Task: estimate the r2SCAN+U result for KCuMn$_2$O$_6$ in Cmcm, orthorhombic (remark: the magnetic order is undecided).
Answer: largest site-resolved magnetic moment 2.68 Bohr magnetons, magnetization 0.34 T and energy of the lowest non-ferromagnetic order relative to the ferromagnetic state -73 meV per magnetic atom

Q: What does r2SCAN+U give for CoMnTeO$_6$ in P4$_2$nm, tetragonal?
A: The largest site-resolved magnetic moment is 2.81 Bohr magnetons, the magnetization is 0.75 T and the energy of the lowest non-ferromagnetic order relative to the ferromagnetic state is 15.7 meV per magnetic atom.

Q: What does r²SCAN give for MnCu in Pnma, orthorhombic?
A: The largest site-resolved magnetic moment is 3.77 Bohr magnetons, the magnetization is 0.00 T, the absolute value of the spin polarization at E$_F$ is 0.0 % and the energy of the lowest non-ferromagnetic order relative to the ferromagnetic state is -161 meV per magnetic atom.

Q: What does r²SCAN give for BaOs2O6 in Amm2?
A: The largest site-resolved magnetic moment is 0.93 Bohr magnetons, the magnetization is 0.00 T and the energy of the lowest non-ferromagnetic order relative to the ferromagnetic state is -157 meV per magnetic atom.

Q: What does r²SCAN give for FeAs in P63/mmc?
A: The largest site-resolved magnetic moment is 2.51 Bohr magnetons, the magnetization is 0.00 T, the absolute value of the spin polarization at E$_F$ is 0.0 % and the energy of the lowest non-ferromagnetic order relative to the ferromagnetic state is -63 meV per magnetic atom.
Experiment gives FeAs (MnP type, Pnma) an ordered moment of 0.5 μB (for Fe, double-helical magnetic order).

Task: estimate the r²SCAN result for Bi$_2$Al$_2$V$_2$O$_9$ in Pbam, orthorhombic (remark: the magnetic order is undecided).
Answer: largest site-resolved magnetic moment 1.49 Bohr magnetons, magnetization 0.24 T and absolute value of the spin polarization at E$_F$ 100 %

Task: estimate the r²SCAN result for Rb$_2$HgPdF$_6$ in I4/m, tetragonal.
Answer: largest site-resolved magnetic moment 1.33 Bohr magnetons, magnetization 0.00 T and energy of the lowest non-ferromagnetic order relative to the ferromagnetic state -51 meV per magnetic atom

Task: estimate the GGA-PBE result for KLa2VO5 in I4/mcm.
Answer: largest site-resolved magnetic moment 1.15 Bohr magnetons, magnetization 0.00 T and energy of the lowest non-ferromagnetic order relative to the ferromagnetic state -7 meV per magnetic atom